compound; space group; theory; result
C4H16B2N2; P-1, No. 2; r²SCAN+rVV10; m_e* 1.50 m0
Li3SmTe3; R-3, No. 148; r²SCAN+rVV10; mean atomic volume 28 Å3/atom
SrAl; Cmcm, No. 63; r²SCAN; "magnitude of the Al quadrupole coupling constant 5.52 MHz; highest Al NQR frequency 1.65 MHz"
La3CoIn; R-3c, No. 167; r²SCAN; D(E_F) 0.84 per eV per atom